Simulation summary

## bare θ-TaN(0001), ending in Ta, surface Ta atom (bonded to 3 N, and to 2 F of the adsorbate; 0.1 Å above the adsorbate-free surface's top heavy atom) beside reacted MoF6 (split into F4Mo (on Ta) and 2 × F (on Ta)), coverage 1.12 per nm²
r2SCAN+rVV10 results
remark: the surface is metastable, as it has a lower form; other products may be lower
shortest bond length Ta-N: 2.24 Å
longest bond length Ta-N: 2.28 Å
shortest bond length Ta-F (to the adsorbate): 2.09 Å
longest bond length Ta-F (to the adsorbate): 2.34 Å

## α-cristobalite SiO$_2$(101) slab with single (Q3) silanols at a coverage of 4.9 nm⁻², Ta atom (in a molecule with no bond to the surface; bonded to 5 N) of intact adsorbed Ta(NMe2)5, coverage 0.61 per nm²
r2SCAN+rVV10 results
remark: at best metastable, as a reacted form is lower
shortest bond length Ta-N: 1.96 Å
longest bond length Ta-N: 2.10 Å
height above the adsorbate-free surface's top heavy atom: 3.5 Å